Computed values

HSE06-D3//r2SCAN+rVV10 gives TaCl5 on partially silylated alpha-cristobalite SiO2(101) with 2.4 OSiMe3 and 2.4 OH per nm² (non-dissociative adsorption, θ = 0.61 nm⁻²) (remark: not checked against measurements; distant slab atoms move, so it may depend on the cell's size; one of several forms of this termination) an E_ad (negative values indicate attraction to the surface) of -1.00 eV.
RPBE-D3//r2SCAN+rVV10 gives NH3 on a free-standing MoS2 monolayer (non-dissociative adsorption, θ = 0.72 nm⁻²) (remark: not checked against measurements) an E_ad (negative values indicate attraction to the surface) of -0.15 eV.
ωB97M-V//r2SCAN+rVV10 predicts that pyridine adsorbed on bare In0.5Ga0.5As(110) (non-dissociative adsorption, θ = 0.69 nm⁻²) (remark: the same calculation in r2SCAN+rVV10 missed its lab check; the alloy is an ordered stand-in) has an E_ad (negative values indicate attraction to the surface) of -1.37 eV.
RPBE//rev-vdW-DF2 gives SiCl2F2(ads) on Mo3Si(110) with Si termination (remark: the same calculation in rev-vdW-DF2 missed its lab check) an adsorption energy, with more negative values meaning stronger binding of 0.21 eV and an energy of formation from HF(g), SiH4(g), HCl(g) and H2(g) of -3.47 eV.
RPBE-D3//r2SCAN+rVV10 gives HfCl4 adsorbed on bare bixbyite Y2O3(111) (coverage 0.52 per nm², intact) (remark: not checked against measurements; at best metastable, as a reacted form is lower in r2SCAN+rVV10) an E_ad (negative values indicate attraction to the surface) of -3.24 eV.
vdW-DF2 predicts that SiH2 on a (2×2)-O overlayer at hcp hollows on Ru(0001), θ_O = 1/4 ML (non-dissociative adsorption, θ = 0.99 nm⁻²) (remark: not checked against measurements; a bond of the surface opens) has an E_ad (negative values indicate attraction to the surface) of -3.24 eV.
RPBE-D3//r2SCAN+rVV10 predicts that HCOOH adsorbed on hydroxylated monoclinic HfO2(-111), with 2.3 terminal OH and 2.3 bridging OH per nm² (coverage 0.76 per nm², intact) (remark: not checked against measurements; at best metastable, as a reacted form is lower in r2SCAN+rVV10) has an E_ad (negative values indicate attraction to the surface) of -1.08 eV.
RPBE-D3//r2SCAN+rVV10 gives SiMe2Cl2 adsorbed on bare Si(100), with buckled dimers (p(2×2)) (non-dissociative adsorption, θ = 0.85 nm⁻²) (remark: the same calculation in r2SCAN+rVV10 missed its lab check; at best metastable, as a reacted form is lower in r2SCAN+rVV10) an E_ad (negative values indicate attraction to the surface) of -0.47 eV.
optB88-vdW//rev-vdW-DF2 predicts that I(ads) on NiSi(111) with mixed Ni–Si termination and 2.6 Si(ads) per nm² already present (slab cell with a surface area of 1.16 nm²) (remark: the same calculation in rev-vdW-DF2 missed its lab check on clean surfaces) has an adsorption energy, with more negative values meaning stronger binding of -2.49 eV and a ΔE_ads relative to the clean surface (positive = weaker adsorption) of 0.31 eV.
r2SCAN+rVV10 predicts that MeCHO adsorbed on 4H-SiC(0001), with one OH on each top Si atom (non-dissociative adsorption, θ = 1.02 nm⁻²) (remark: not checked against measurements; an idealized termination) has an E_ad (negative values indicate attraction to the surface) of -0.38 eV.
rev-vdW-DF2//r2SCAN+rVV10 predicts that O adatom on clean MgO(100) (adsorbate surface density 0.71 × 10¹⁸ m⁻²) (remark: not checked against measurements) has an E_ad (negative values indicate attraction to the surface) of -2.45 eV and an adsorption energy referenced to half a gas-phase O2 molecule of 0.63 eV.
ωB97M-V//r2SCAN+rVV10 gives HexSH adsorbed on amorphous Si3N4 with 4.3 NH2 and 4.3 NH per nm² (non-dissociative adsorption, θ = 0.86 nm⁻²) (remark: not checked against measurements; one small patch, and a learned potential made the glass; the surface is metastable, as it has a lower form) an E_ad (negative values indicate attraction to the surface) of -0.90 eV.
r2SCAN+rVV10 predicts that Ru(EtCp)2 adsorbed on amorphous Al2O3 with 7.2 OH per nm² (non-dissociative adsorption, θ = 0.45 nm⁻²) (remark: not checked against measurements; one small patch, and a learned potential made the glass; the surface is metastable, as it has a lower form) has an E_ad (negative values indicate attraction to the surface) of -1.10 eV.
rev-vdW-DF2//r2SCAN+rVV10 gives HfCl4 on an initially clean TiO2(001) surface, anatase polymorph (non-dissociative adsorption, θ = 0.78 nm⁻²) (remark: not checked against measurements; the real surface's reconstruction is left out; a bond of the surface opens) an E_ad (negative values indicate attraction to the surface) of -3.45 eV.
rev-vdW-DF2 predicts that atomic I adsorbed on Si-terminated MnP-type RhSi(011) (axes b < a < c) (remark: this method missed its lab check) has an adsorption energy, with more negative values meaning stronger binding of -2.57 eV and a formation energy w.r.t. HI(g) + H2(g) of -1.44 eV.
RPBE//rev-vdW-DF2 gives HfBr3 adsorbed on the Hf/N termination of HfN(100) (remark: the same calculation in rev-vdW-DF2 missed its lab check) an adsorption energy, with more negative values meaning stronger binding of -2.66 eV and a formation energy with Hf(s), HBr(g) and H2(g) as reference states of -5.40 eV.